Crystal	Symmetry	System	Method	Remark	Result
[SnCl4(H2O)2]⁰(aq)	-	six-coordinate octahedral, total spin 0	B3LYP-D4/C-PCM with no outer waters	-	highest harmonic wavenumber 3774 cm-1
SiF3 adsorbed on Mo(110) precovered with 14.3 Si per nm²	-	1.12 nm² cell	r2SCAN+rVV10//rev-vdW-DF2	the same calculation in rev-vdW-DF2 missed its lab check on clean surfaces	formation energy (against HF(g), SiH4(g) and H2(g)) -4.69 eV; change in adsorption energy from the clean surface (positive if weaker) 0.77 eV
the Al vacancy on fcc Al(210)	-	ideal cut	PBEsol	the same calculation in r2SCAN missed its lab check on pure metals' adatoms; this ideal face wouldn't be stable in equilibrium	migration barrier (along [001]) 0.59 eV; migration barrier (across [001]) 0.68 eV
the gas-phase dissociative electron attachment e⁻ + ZrF3Cl → ZrF2Cl⁻ + F	-	-	r2SCAN-D4//ωB97X-D3(BJ)	not checked against measurements	thermochemical threshold energy at 0 K 5.71 eV
α-cristobalite SiO2(101) with 4.9 single silanols per nm²	-	F atom (in F3Ge; bonded to Ge; one of 3 alike) of reacted GeF4 (split into F3GeHO (with OH from the slab, with no bond to the surface) and F (on Si)), coverage 0.61 per nm²	PBEsol ΔSCF on r2SCAN+rVV10 geometries	its lab check passed, but had no case like this; other products may be lower	core-level F 1s binding energy (from the vacuum level of the adsorbate-free surface, calibrated to one measured line) 692.19 eV
bare bixbyite Y2O3(111)	-	reaction Y* + 3 HCOOH(g) → Y vacancy holding 3 H + Y(HCOO)3(g) at a top Y atom (originally bonded to 5 O), 1.94 nm² cell	HSE06-D3(BJ)//r2SCAN+rVV10	r2SCAN+rVV10 missed its lab check on which materials etch	overall reaction energy per atom removed -0.71 eV
bare tungsten(110)	-	reaction TaCl5 → TaCl4* + Cl* at a full inhibitor layer of (dimethylamino)trimethylsilane (bound by SiMe3(NMe2) → SiC5H14N* + ½ H2; 2.0 per nm²), less one molecule per cell,, supercell area of 1.48 nm²	rev-vdW-DF2//r2SCAN+rVV10	not checked against measurements	transition-state energy (relative to the separated reactants) -3.82 eV; activation barrier (from the adsorbed state) 0.83 eV; reaction energy (from the separated reactants to the adsorbed products) -4.91 eV
a-HfO2 (6.7 OH/nm²)	-	reaction O-H* + Hf(MeCp)2Me(OMe) → O-Hf(MeCp)2(OMe)* + CH4 (Hf(MeCp)2Me(OMe) = methoxo(methyl)bis(methylcyclopentadienyl)hafnium) at a full inhibitor layer of aniline (bound by aniline + OH* → C6H6N* + H2O; 4.2 per nm²), less one molecule per cell,, 1.19 nm² supercell, gas pressure 10 Pa	transition-state theory on HSE06-D3(BJ)//r2SCAN+rVV10	not checked against measurements; a surface atom is drawn up, over an unknown barrier; an unconfirmed saddle; one patch of a glass that a learned potential made; with estimated vibrations	log10 of the net rate per site in s⁻¹, ignoring competing reactions (150 °C) -23.4; log10 of the net rate per site in s⁻¹, ignoring competing reactions (250 °C) -19.8; log10 of the net rate per site in s⁻¹, ignoring competing reactions (350 °C) -17.4
a-Ta2O5 (4.7 OH/nm²)	-	reaction C4H10O3P* + H2O → BuPO3H2 + OH* at a full inhibitor layer of butylphosphonic acid (bound by BuPO3H2 + OH* → PC4H10O3* + H2O; 4.7 per nm²), 1.27 nm² supercell, gas pressure 10 Pa	transition-state theory on ωB97M-V//r2SCAN+rVV10	r2SCAN+rVV10 missed its lab check on layers' densities and losses; one patch of a glass that a learned potential made; the reference surface relaxed to a lower form; the slab has a lower form	Arrhenius activation energy of desorption of the gaseous product (250 °C) 1.98 eV; log10 of the rate constant of desorption of the gaseous product in s⁻¹ (250 °C) 2.9
decomposition of adsorbed SiCl2OC(CH3)(CHC(CH3)(O)) to adsorbed acetylacetonate and adsorbed SiCl2 on the silicon-terminated (011) face of RhSi in the MnP structure (indexed with b < a < c)	-	acac: acetylacetonate	harmonic transition-state theory on optB88-vdW//rev-vdW-DF2	the same calculation in rev-vdW-DF2 missed its lab check on barriers; the saddle has no imaginary mode on a rigid slab	log10 of the forward rate constant in s⁻¹ (200 °C) 4.2; log10 of the forward rate constant in s⁻¹ (300 °C) 6.0; log10 of the forward rate constant in s⁻¹ (400 °C) 7.2; log10 of the backward rate constant in s⁻¹ (300 °C, per site at unit coverages) 9.8
silicon (100) surface in the 2×1 reconstruction with one hydrogen atom bonded to each dimer atom	-	O atom (in ClOS; bonded to S, and to Si of the surface) of reacted SOCl2 (split into ClOS (on Si) and Cl (on Si)), adsorbate coverage of 0.85 per nm²	r2SCAN on r2SCAN+rVV10 geometries	other products may be lower	Bader charge of O (ground state) -1.38 e; Bader charge of O (with the core hole, counting its charge) -0.83 e; adsorbate's gain of Bader electrons with the core hole (which overstates the charge transfer) 0.23
the gas-phase reaction Se(NEtMe)2 → Se(NHMe)(NEtMe) + C2H4	-	-	r2SCAN-D4//PBE0-D3(BJ)	not checked against measurements	reaction enthalpy at 298 K 85.6 kJ/mol
N_O defect in melt-quenched amorphous InGaZnO4 (quench rate: 270 K/ps)	-	average over sites	r2SCAN	a learned potential made the glass; not checked against measurements, and a related check on crystals missed; the sites that gave a value needn't be typical	reaction energy of filling the O vacancy (negative if favourable) (from ½N2, charge 0 when empty and -1 when filled, Fermi level at the conduction band minimum) 0.21 eV; reaction energy of filling the O vacancy (negative if favourable) (from ½N2, charge +2 when empty and -1 when filled, Fermi level at the conduction band minimum) 0.51 eV
reaction Ti(N(CH3)2)2* + H* → Ti(N(CH3)2)* + HN(CH3)2* on Si/Ti-terminated C54-TiSi2(131) (axes a < b < c)	-	-	harmonic transition-state theory on rev-vdW-DF2	this method missed its lab check on barriers; the saddle has no imaginary mode on a rigid slab; the surface itself rearranges; the saddle is only one stage's, and another may be higher; DFT didn't follow the whole path	log10 of the forward rate constant in s⁻¹ (200 °C, per site at unit coverages) -4.6; log10 of the forward rate constant in s⁻¹ (300 °C, per site at unit coverages) -1.7; log10 of the forward rate constant in s⁻¹ (400 °C, per site at unit coverages) 0.4; log10 of the backward rate constant in s⁻¹ (300 °C, per site at unit coverages) 6.9
MoO2(NH2) on Mo/N-terminated β-Mo2N(001)	-	-	r2SCAN+rVV10//rev-vdW-DF2	the same calculation in rev-vdW-DF2 missed its lab check	formation energy (against Mo(s), NH3(g), H2O(g) and H2(g)) -3.18 eV
O diffusion along the Σ7 (321)[-111] symmetric tilt grain boundary in fcc Rh	-	-	r2SCAN	this method missed its lab check	activation energy including any defect formation (along [-111]) 0.53 eV; activation energy including any defect formation (along [1-45]) 0.89 eV; activation energy in the easiest direction minus the bulk's -1.00 eV; activation energy in the easiest direction minus the bulk's, plus the segregation energy -1.99 eV
Si-terminated tetragonal MoSi2(112) with one Mo atom 1.1 Å below the surface replaced by Rh	-	-	rev-vdW-DF2	this method missed its lab check on pure metals	substitution energy (Rh taken from solid Rh, Mo returned to solid Mo) -0.28 eV; segregation energy (from the like site 5.0 Å deep, negative if this site is favored) -0.74 eV
phosphosilicate glass (PSG) with P:Si = 1:8 (Si32P4O74 model)	-	reaction P-O + H2 → P-H + H-O of one molecule with one P-O bond, at the top of the reaction barrier for one typical bond of 1.55 Å, first shell of 4 O around the attacked P and 1 P + 1 Si around the departing O, whose bond angle is 145°	r2SCAN+rVV10	the glass is a bond-switching model; the highest of 2 saddles; the H passes by way of another atom; a higher saddle may lie on the way	Bader charge of the attacked P 3.65 e; Bader charge of the leaving O -1.59 e; Bader charge of the molecule's attacking H -0.43 e; Bader charge of the transferred H 0.46 e
isolated neutral Mg–W diatomic system	-	energies in the center-of-mass system, classical scattering by the repulsive branch of the lowest state identified	scalar-relativistic ωB97M-V	not checked against measurements	momentum-transfer cross section (at 100 eV) 3.85 Å²; momentum-transfer cross section (at 300 eV) 2.26 Å²; momentum-transfer cross section (at 1000 eV) 1.15 Å²; momentum-transfer cross section (at 3000 eV) 0.579 Å²
the aqueous cleavage of the Si-Si bond of Si(SiH3)F2-SiH3 (a cluster model of silicon) by HF	-	4 further explicit waters, etchant at 1 mol/L, associative path	ωB97M-V/SMD//B3LYP-D4	this method missed its lab check	Gibbs energy barrier at 25 °C (largest rise from the reactants or any minimum reached first) 64.0 kJ/mol; log10 of the Eyring rate per bond in s⁻¹ (25 °C, 1 mol/L of etchant) 1.6; log10 of the second-order Eyring rate constant per bond in L mol⁻¹ s⁻¹ (25 °C, dilute limit) 1.6
CH2CHCH* → C2H2* + CH2* on Si-terminated CoSi2(111)	-	-	rev-vdW-DF2	this method missed its lab check	activation barrier from the adsorbed reactant 0.96 eV
clean (111) surface of iridium	-	O atom (bonded to C, and to Ir of the surface) of intact adsorbed acetic acid, adsorbate coverage of 0.98 per nm²	PBEsol ΔSCF on r2SCAN+rVV10 geometries	-	core-level O 1s binding energy (from the Fermi level, calibrated to one measured line) 532.16 eV
isolated ZnO(11-20) slab of 10 cation planes built from the P6_3mc wurtzite phase	-	after replacement of 1 O with 1 NH per 29 Å² on each of the two surfaces	r2SCAN+rVV10	not checked against measurements; sensitive to the arrangement of H; the k-mesh can miss a band edge	ionisation energy (mean of both faces) 5.30 eV; electron affinity (mean of both faces) 3.94 eV; calculated band gap (counting any surface states) 1.4 eV
t-HfO2:Al (P42/nmc) with 18.8% Al on the cation sublattice and 4.69% charge-compensating V_O on the O sublattice	-	stress-free, Hf26Al6O61 SQS supercell, one configuration	r2SCAN	not checked against measurements; the tetragonal cell is distorted, and is tetragonal only on average	mean optical permittivity 4.36
AlB2-type tantalum diboride	P6/mmm	single-crystalline, specularity parameter p = 0, average over crystal orientations	PBEsol + a Boltzmann size-effect model	not checked against measurements; its bulk resistivity comes from a calculation that missed its lab check	square-wire resistivity at 295 K (5 nm wide) 20.6 μΩ cm; square-wire resistivity at 295 K (10 nm wide) 14.8 μΩ cm; square-wire resistivity at 295 K (20 nm wide) 11.9 μΩ cm; square-wire resistivity at 295 K (50 nm wide) 10.2 μΩ cm
short-circuited SrRuO3/BaTiO3/SrRuO3 (001) capacitor with a tetragonal P4mm film and SrO-terminated electrodes	-	17 cation planes thick, ending in TiO2, cubic perovskite SrRuO3 strained to fit the film, abrupt single-domain model, with Hf in place of all the outermost cations at its top interface, polarized away from the top interface	PBEsol on r2SCAN+rVV10 geometries	not checked against measurements; a band edge may be pinned at the Fermi level	shift of the top interface's electron barrier from the stoichiometric interface's -0.10 eV
Gd:ZrO2 in the antipolar Pbca phase, 6.25 cation% Gd, with compensating V_O on 1.56% of O sites	-	in-plane cell vectors of the polar phase's (111) plane scaled by +1% biaxial strain, own orientation of lowest energy, one special quasi-random Zr30Gd2O63 cell	HSE06 on r2SCAN+rVV10 geometries	not checked against measurements; 4f levels left out	highest filled level relative to the polar Pca21 film's (aligned at the anions) -0.09 eV; lowest empty level relative to the polar Pca21 film's (aligned at the anions) -0.13 eV
zinc-blende GaP	F-43m	H on P's site	r2SCAN	-	distance from the H atom to its nearest neighbour, Ga (charge +2) 1.63 Å; displacement of the H atom from the lattice site (charge +2) 0.71 Å; distance from the H atom to its nearest neighbour, Ga (charge 0) 1.56 Å; displacement of the H atom from the lattice site (charge 0) 0.96 Å; distance from the H atom to its nearest neighbour, Ga (charge -1) 1.77 Å; displacement of the H atom from the lattice site (charge -1) 1.18 Å
an O vacancy near the interface of GeO2 on Ge(001)	-	0.6 Å into the amorphous GeO2 from interface 1, total charge 0, reaction: Ge-Ge + H2 → Ge-H + H-Ge	RPBE + transition-state theory with a kT/h prefactor	one path at one site in one model; the bonds that change differ from those named; may include a change elsewhere in the stack; not checked against measurements	log10 of the zero-point-corrected forward rate per second (at 125 °C) 3.3; log10 of the zero-point-corrected forward rate per second (at 400 °C) 7.5; log10 of the zero-point-corrected reverse rate per second (at 125 °C) -1.9; log10 of the zero-point-corrected reverse rate per second (at 400 °C) 4.4
solid Zn(C9H16NO2)2 (C9H16NO2 has SMILES COCCCN=C(C)C=C(C)[O-])	-	2 formula units per primitive cell of the P2/c molecular crystal	rev-vdW-DF2	this method missed its lab check on differences between like compounds; this functional's sublimation energies depend on the pseudopotentials	static sublimation energy (no vibrations) 169.2 kJ/mol; sublimation enthalpy at 298 K 164.9 kJ/mol; energy to separate the crystal into unrelaxed molecules 183.9 kJ/mol; energy change of a free molecule on relaxing from its shape in the crystal -14.7 kJ/mol
aqueous [NbOF4(H2O)]⁻	-	distorted octahedral, singlet	ωB97M-V/SMD//B3LYP-D4 with no outer waters	-	lowest Wiberg bond order from Nb to F 0.61; highest Wiberg bond order from Nb to F 0.62; Wiberg bond order from Nb to oxo 1.78; Wiberg bond order from Nb to water 0.16
VSi2	P6222	neutral Si vacancy, removed Si referred to the pure element	r2SCAN+rVV10 on rescaled r2SCAN geometries	not checked against measurements	formation energy 2.3 eV